Simulation summary

| Formula | Method | Remark | Result |
|---|---|---|---|
| R-3m PdCoO2(01-15) on I4/mmm SnF4(001) | r2SCAN+rVV10 | this method failed a lab check: work of separation | work of separation W_sep 0.76 J/m2 |
| InGaP2(001) covered by pentatitanium trisilicide | r2SCAN with HSE06 band edges | this method failed a lab check: a barrier's change between two contacts on one III–V crystal; this method failed a lab check: a barrier's change between two nitrides or other such compounds on Si or Ge | n-type Schottky barrier 0.84 eV; p-type Schottky barrier 0.89 eV |